The (11-20) surface of Hf4InGaN2 [P-6m2] (8.0 Å film) was studied in PET-MAD-S 1.6 (machine-learned potential), where its E_surf equals 1.98 J m⁻².
The (110) surface of HfTi4C5 [C2/m] (8.8 Å film) was studied in DFT (PBEsol), where its E_surf equals 3.84 J m⁻².